{"compound": "orthorhombic strontium arsenide (Sr3As2)", "space_group": "Immm, no. 71", "system": "(010) face, film thickness 8.9 Å", "method": "hybrid DFT (HSE06)", "VBM depth below vacuum [eV]": 3.39}